DFT results

compound & case & theory & remark & result \\
\hline
SiH$_{2}$CH$_{3}$_ads → SiHCH$_{3}$_ads + H_ads on silicon-terminated tetragonal WSi$_{2}$(112) & - & rev-vdW-DF2 & the saddle has no imaginary mode on a rigid slab & Si-H bond length in the transition state (breaking bond) 2.00 Å; net QTAIM charge on the adsorbate in the transition state -0.39 e; ΔE$_{ZPE}$‡ for the forward reaction -0.03 eV \\
TiO$_{2}$ in the rutile structure with Sn occupying 7 of the Ti sites in 8 formula units & one quasi-random cell, stress-free, space group Immm & r2SCAN+rVV10 & not checked against measurements & average length of the bonds to tin 2.058 Å; shortest Sn bond length 2.034 Å; effective coordination number of Sn 6; largest Sn displacement magnitude u$_{max}$ from ideal positions 0.03 Å; average length of the bonds to titanium 1.981 Å; shortest Ti bond length 1.974 Å \\